DFT results

HISS predicts that a near-interface V_S–H defect in an a-HfO2/ML WS2 stack (located in the single layer of WS2, 1.5 Å off interface #1) (remark: one site in one model; one charge is only metastable; the passivant doesn't stay bonded at the defect; its depth differs with its charge; the same calculation in HSE06 missed its lab check) has an E(-1/-2) − E_v, 1L-WS2 of 2.44 eV.